Simulation summary

## Ag₂CdGeTe₄ (space group I4̄)
DFT-r2SCAN results
density ρ: 5.85 g/cm³
E_hull (compound itself excluded from the hull): -5 meV/atom
E_coh: 2.69 eV/atom